Calculated properties

PdNiSn₂ (#164), (101̄0)-oriented surface, film thickness 6.9 Å
functional: SevenNet-0 (machine-learned potential)
surface energy: 0.72 J/m²